First-principles data

r2SCAN + a Boltzmann size-effect model run on Pt2Al3 (P-3m1), (10-11) surface orientation, in-plane transport direction orthogonal to [-12-10], no grain boundaries, purely diffuse surface scattering (remark: not checked against measurements; its bulk resistivity comes from a calculation that missed its lab check) finished: thin-film resistivity at 295 K and 5 nm thickness = 32.4 μΩ cm, thin-film resistivity at 295 K and 10 nm thickness = 21.1 μΩ cm, thin-film resistivity at 295 K and 20 nm thickness = 14.8 μΩ cm
r2SCAN + a Boltzmann size-effect model run on MgNiGe (Pnma), single-crystalline, (100) top surface, I ∥ [010], specularity parameter p = 0 at all surfaces (remark: not checked against measurements; its bulk resistivity comes from a calculation that missed its lab check) finished: thin-film resistivity at 295 K and 5 nm thickness = 20.3 μΩ cm, thin-film resistivity at 295 K and 10 nm thickness = 16.4 μΩ cm, thin-film resistivity at 295 K and 20 nm thickness = 14.4 μΩ cm
r2SCAN + a Boltzmann size-effect model run on fluorite-type AuIn2, single-crystalline, (111) top surface, I ∥ [10-1], specularity parameter p = 0 at all surfaces (remark: not checked against measurements; its bulk resistivity comes from a calculation that missed its lab check) finished: thin-film resistivity at 295 K and 5 nm thickness = 19.8 μΩ cm, thin-film resistivity at 295 K and 10 nm thickness = 13.8 μΩ cm, thin-film resistivity at 295 K and 20 nm thickness = 10.6 μΩ cm
r2SCAN + a Boltzmann size-effect model run on ScGe (Cmcm), single-crystalline, (110) top surface, I ∥ [001], specularity parameter p = 0 at all surfaces (remark: not checked against measurements; its bulk resistivity comes from a calculation that missed its lab check) finished: thin-film resistivity at 295 K and 5 nm thickness = 15.1 μΩ cm, thin-film resistivity at 295 K and 10 nm thickness = 13.0 μΩ cm, thin-film resistivity at 295 K and 20 nm thickness = 11.9 μΩ cm